{"compound": "Hf0.5Zr0.5O2 (polar orthorhombic, No. 29) doped with La on 6.25% of cation sites and F on 3.12% of anion sites", "system": "fully relaxed, one Hf15Zr15La2O62F2 SQS, uniform shift-across (SA) switching path through Pbcm, O passing through the cation planes", "method": "LDA", "remark": "the same calculation in r2SCAN+rVV10 missed its lab check; real films switch at far lower fields", "homogeneous-switching coercive field from the path's steepest slope, forward [MV/cm]": 17.1, "ideal coercive field from the steepest point of the switching energy profile, backward [MV/cm]": 16.3}